First-principles data

| compound | system | theory | remark | result |
|---|---|---|---|---|
| Sb(0001) on top of KCl(001) | - | r2SCAN+rVV10 with HSE06 band edges | - | electron injection barrier 3.41 eV |
| InGaP₂(001) contacted by NbNi₃ | - | r2SCAN meta-GGA | - | specific interfacial energy 0.32 J/m² |
| Ge(100) contacted by LaGa₂ | - | r2SCAN with HSE06 band edges | this method failed its lab check | electron injection barrier 0.32 eV; hole injection barrier 0.33 eV |
| amorphous Sr₀.₆Be₀.₄O gate dielectric on GaN | - | r2SCAN with hybrid band edges | a learned potential made the glass | valence band discontinuity (barrier for holes) 0.966 eV |
| marcasite-type CuSe₂(101)/cubic Si(100) | - | r2SCAN+rVV10 with HSE06 band edges | this method failed a lab check: a barrier's change between two metals on one substrate | electron injection barrier 0.46 eV; hole injection barrier 0.66 eV |
| R-3m SrZrN2(10-14) on Pnma BaCu2S2(001) | - | r2SCAN+rVV10 | - | work of separation per unit area 1.72 J/m²; minimum atom–atom distance between film and substrate 1.89 Å |
| rhombohedral ZnSnF₆(011̄2) on a hexagonal MoS₂(0001) substrate | - | r2SCAN+rVV10 with HSE06 band edges | - | Ev(ZnSnF₆) - Ev(MoS₂) -6.13 eV; Ec(ZnSnF₆) - Ec(MoS₂) -1.25 eV |
| In₀.₃₁₂₅Ga₀.₆₈₇₅As₀.₈₁₂₅Sb₀.₁₈₇₅–In₀.₃₇₅Al₀.₂₅Ga₀.₃₇₅As heterointerface, coherently strained to (001)-oriented InP | - | HSE06+SOC | - | Ec(In₀.₃₇₅Al₀.₂₅Ga₀.₃₇₅As) - Ec(In₀.₃₁₂₅Ga₀.₆₈₇₅As₀.₈₁₂₅Sb₀.₁₈₇₅) 0.183 eV; Ev(In₀.₃₁₂₅Ga₀.₆₈₇₅As₀.₈₁₂₅Sb₀.₁₈₇₅) - Ev(In₀.₃₇₅Al₀.₂₅Ga₀.₃₇₅As) 0.302 eV; calculated band gap of In₀.₃₁₂₅Ga₀.₆₈₇₅As₀.₈₁₂₅Sb₀.₁₈₇₅ 0.513 eV; calculated band gap of In₀.₃₇₅Al₀.₂₅Ga₀.₃₇₅As 0.997 eV |
| cubic YPt₃(100) covered by cubic TmMg(100) | - | r2SCAN+rVV10 | - | work of separation per unit area 5.44 J/m²; minimum atom–atom distance between film and substrate 2.52 Å; ΔΦ (TmMg relative to YPt₃) -2.12 eV |
| tetragonal InGaSb₂(100) [zincblende (110)] covered by hexagonal Pt₂B(0001) | - | r2SCAN+rVV10 | this method failed a lab check: work of separation | work of separation per unit area 2.22 J/m² |
| rhombohedral RbNdSe₂(0001) covered by orthorhombic AgCuS(001) | - | r2SCAN+rVV10 | - | work of separation per unit area 0.39 J/m²; minimum atom–atom distance between film and substrate 3.26 Å; interface dipole potential 2.84 eV |
| Li(110) on top of ZrSiO₄(100) | - | r2SCAN+rVV10 | - | interfacial distance 1.31 Å |
| c-BN(001) contacted by Be₅Au | - | r2SCAN with HSE06 band edges | this method failed its lab check | electron injection barrier 2.07 eV; hole injection barrier 3.72 eV |
| trigonal SrMg₂As₂(101̄1) covered by cubic CdS(110) | - | r2SCAN+rVV10 | - | work of separation per unit area 0.65 J/m²; minimum atom–atom distance between film and substrate 2.39 Å; interface dipole potential 1.53 eV |
| hexagonal MnSb(101̄0) covered by cubic RuAl(110) | - | r2SCAN+rVV10 | - | work of separation per unit area 2.35 J/m²; minimum atom–atom distance between film and substrate 2.57 Å; ΔΦ (RuAl relative to MnSb) 0.20 eV |
| MoSi₂(110)/Si(111) interface with Sb substituted for Si | 1.95×10¹⁴ per cm² | r2SCAN meta-GGA | an idealized interface; this method failed its lab check | change in electron barrier height upon doping -0.18 eV |